Q: What does PBEsol give for rutile TiO2 with 2 Ti replaced by Al and 1 oxygen vacancy in a supercell of 16 formula units (epitaxial (101) film at a biaxial strain of +1%, most stable of the arrangements tested, P1 structure, in the ideal rutile frame) (remark: not checked against measurements; the rutile cell can't hold a distortion that may lower it; for one orientation of the dopants; the cell is polar, so this may be a frozen ferroelectric's response; undoped rutile TiO2 comes out much too soft; includes local shifts around the defects)?
A: The ionic dipole moment per unit volume from formal charges is 10.9 μC/cm2.

Task: estimate the PBEsol result for the rutile phase of TiO2 ((110) film at +3% biaxial strain, space group Ima2, the ideal rutile cell's axes a ≤ b) (remark: not checked against measurements; the cell is polar, so this may be a frozen ferroelectric's response; undoped rutile TiO2 comes out much too soft).
Answer: ionic dipole moment per unit volume from formal charges 12.6 μC/cm2

Q: What does LDA give for a rutile cell of 8 TiO2 formula units in which zirconium replaces 1 of the titanium atoms ((110) film coherently strained to RuO2, space group C2, ideal rutile axes with a ≤ b) (remark: not checked against measurements; functionals give different space groups; for one orientation of the dopants; the cell is polar, so this may be a frozen ferroelectric's response; undoped rutile TiO2 comes out much too soft; includes local shifts around the defects)?
A: The ionic dipole moment per unit volume from formal charges is 4.1 μC/cm2.

Task: estimate the r2SCAN+rVV10 result for a (110)-oriented SrTiO3/CaHfO3 perovskite superlattice (1 and 1 cation planes in turn, stress-free, space group Ccc2, pseudocubic axes a ≤ b) (remark: not checked against measurements; the cell is polar, so this may be a frozen ferroelectric's response; omits the quantum motion that keeps real SrTiO3 non-polar).
Answer: ionic dipole moment per unit volume from formal charges 25.1 μC/cm2

Q: What does LDA give for rutile TiO2 with 2 Ti replaced by Al and 1 oxygen vacancy in a supercell of 16 formula units (lowest arrangement found, (101) film clamped to the lattice of IrO2, space group Cm, the ideal rutile cell's axes) (remark: not checked against measurements; the rutile cell can't hold a distortion that may lower it; functionals give different space groups; for one orientation of the dopants; the cell is polar, so this may be a frozen ferroelectric's response; undoped rutile TiO2 comes out much too soft; includes local shifts around the defects)?
A: The ionic dipole moment per unit volume from formal charges is 7.9 μC/cm2.

Task: estimate the LDA result for perovskite BaTiO3:Zr (4 Zr_Ti per 8 f.u.) (Cc structure, single quasi-random supercell, no applied stress, pseudo-cubic axes a, b, c from shortest to longest) (remark: not checked against measurements; the cell is polar, so this may be a frozen ferroelectric's response; includes local shifts around the defects).
Answer: ionic dipole moment per unit volume from formal charges 11.9 μC/cm2

Task: estimate the r2SCAN+rVV10 result for (Be, Ta) co-doped rutile TiO2 with 1 Be and 2 Ta on Ti sites in 8 formula units (lowest-energy configuration in the search, zero-stress geometry, symmetry Cm, a ≤ b along the parent rutile axes) (remark: not checked against measurements; the rutile cell is partly reconstructed; the cell is polar, so this may be a frozen ferroelectric's response; undoped rutile TiO2 comes out much too soft; includes local shifts around the defects).
Answer: ionic dipole moment per unit volume from formal charges 21.2 μC/cm2

Q: What does PBEsol give for perovskite SrTiO3:Zr (1 Zr_Ti per 4 f.u.) ((001) epitaxial film at a biaxial misfit strain of -2%, P4 phase, pseudocubic axes chosen so that a ≤ b) (remark: not checked against measurements; for one orientation of the dopants; the cell is polar, so this may be a frozen ferroelectric's response; omits the quantum motion that keeps real SrTiO3 non-polar; includes local shifts around the defects)?
A: The ionic dipole moment per unit volume from formal charges is 12.3 μC/cm2.

Task: estimate the PBEsol result for rutile TiO2 with 2 Al for Ti and 1 O vacancy in 8 formula units (lowest arrangement found, (110) film clamped to the lattice of SnO2, space group P1, the ideal rutile cell's axes a ≤ b) (remark: not checked against measurements; the cell is polar, so this may be a frozen ferroelectric's response; undoped rutile TiO2 comes out much too soft; includes local shifts around the defects).
Answer: ionic dipole moment per unit volume from formal charges 12.0 μC/cm2

Task: estimate the LDA result for a rutile cell of 8 TiO2 formula units in which tin replaces 1 of the titanium atoms ((001)-oriented film under +2% epitaxial strain, P-1 symmetry, axes of the ideal rutile cell, a ≤ b) (remark: not checked against measurements; functionals disagree on whether it's polar; undoped rutile TiO2 comes out much too soft; includes local shifts around the defects).
Answer: ionic dipole moment per unit volume from formal charges 0.0 μC/cm2

Q: What does LDA give for SrTiO3 perovskite ((110) film at +1% biaxial strain, space group Cc, pseudocubic axes a ≤ b) (remark: not checked against measurements; the cell is polar, so this may be a frozen ferroelectric's response; omits the quantum motion that keeps real SrTiO3 non-polar)?
A: The ionic dipole moment per unit volume from formal charges is 9.1 μC/cm2.

Q: What does LDA give for perovskite CaTiO3 with 1 Y for Ti and 1 Nb for Ti in 8 formula units (lowest arrangement found, stress-free, space group P1, pseudocubic axes a ≤ b ≤ c) (remark: not checked against measurements; the cell is polar, so this may be a frozen ferroelectric's response; includes local shifts around the defects)?
A: The ionic dipole moment per unit volume from formal charges is 4.5 μC/cm2.